First-principles data

formula & symmetry & system & theory & remark & result \\
\hline
K5AuO2I2 & Pbam & - & WC & doubtful: the result may have an error that comes from the set-up or the analysis & directionally averaged hole effective mass (harmonic mean) 4.211 m0 \\
La$_{2}$YScO$_{6}$ & P3m1, no. 156 & - & MACE-MPA-0 (machine-learned potential) & - & ΔH$_{f}$ -3.5 eV per atom \\
delafossite LuAgO$_{2}$ & R-3m, no. 166 & at 1.5 GPa & PET-MAD-S 1.6+D3(BJ) (machine-learned potential) & - & V/N 15 A^3/atom \\
Pd$_{2}$Au & Cmcm, no. 63 & - & PET-OMat-S (machine-learned potential) & - & V/N 16 A^3/atom \\